At the r2SCAN meta-GGA level, Sr₂Co₂Ge₂N (space group C2/m) shows a states at the Fermi level per eV per atom of its element (Sr 4d) of 0.25, a states at the Fermi level per eV per atom of its element (Co 3d) of 0.89, a states at the Fermi level per eV per atom of its element (Ge 4s) of 0.021, a states at the Fermi level per eV per atom of its element (Ge 4p) of 0.37 and a states at the Fermi level per eV per atom of its element (N 2p) of 0.29.
According to r2SCAN meta-GGA, the Mg-In-Ga compound Mg₆InGa (space group P4/mmm) has a nearest neighbours (Mg–Ga) of 3.05 Å, a nearest neighbours (Mg–Mg) of 3.05 Å and a nearest neighbours (Mg–In) of 3.11 Å.
According to r2SCAN meta-GGA, Cs₃Pa₂O₅F₂ (space group I4/mmm) has an energy of formation of -3.26 eV/atom.
At the r2SCAN+rVV10 level, C₁₄H₁₁NO₃ (space group P2₁) shows a bulk over shear modulus of 2.15, a longitudinal sound speed of 3.27 km/s, a transverse sound speed of 1.75 km/s, a mean sound speed of 1.96 km/s, a Debye temperature of 271 K and a minimum lattice thermal conductivity of 0.82 W/(m K).
According to r2SCAN+rVV10, BaYAgS₃ (barium yttrium silver sulfide) (space group P2₁/m) has a band centre from the valence band top (filled shells, S 3p) of -2.35 eV.
According to r2SCAN meta-GGA, G-phase MnAl₁₂ has a largest spin moment within a sphere of 2.09 μB.
According to r2SCAN meta-GGA, ZrNiPt2 (space group P4/mmm) has a mean Bader charge (Zr) of 1.87 e, a mean Bader charge (Ni) of -0.05 e and a mean Bader charge (Pt) of -0.91 e.
According to r2SCAN meta-GGA, the La-Ir-Pt compound La₂IrPt (space group P-3m1) has a wavelength (dip in reflectance) of 620 nm and a reflectance (dip in reflectance) of 31 %.
According to r2SCAN meta-GGA, LiTaSe₃ (lithium tantalum selenide) (space group C2) has an energy above hull of 0.0 meV/atom, a cohesive energy of 4.44 eV/atom, a density of 6.01 g/cm³ and a formation energy with spin-orbit coupling of -1.018 eV/atom.
According to r2SCAN meta-GGA, the Y-Cu-Al compound Y₃Cu₂Al (space group P4/mmm) has a calculated band gap of 0.00 eV.
According to r2SCAN meta-GGA, Sr₂NpHfO₆ (strontium neptunium hafnium oxide) (space group C2/m) has a distance to the next valence band of its spin of 0.00 eV.
At the r2SCAN meta-GGA level, the Hf-Co-Ga compound Hf₂Co₂Ga (space group Immm) shows an elastic constant (C44) of 43.0 GPa, an elastic constant (C55) of 68.4 GPa and an elastic constant (C66) of 78.4 GPa.
At the r2SCAN+SOC level, Cu₂CdSnSe₂S₂ (space group Fmm2) shows a valence spin splitting of 38 meV, a valence spin splitting coefficient α of 1.1 eV Å, a conduction spin splitting of 9 meV and a conduction spin splitting coefficient α of 0.74 eV Å.
At the r2SCAN meta-GGA level, K₂SrTa₂O₇ (potassium strontium tantalum oxide) (space group I4/mmm) shows a bulk modulus of 111 GPa.
At the r2SCAN meta-GGA level, Ag₂MgTeS₄ (space group Imma) shows a permittivity at 633 nm (ε1) of 9.0 and a permittivity at 633 nm (ε2) of 19.
At the r2SCAN meta-GGA level, the Ba-Zn compound BaZn₅ (space group Cmcm) shows a states at the Fermi level of 0.37 per eV per atom.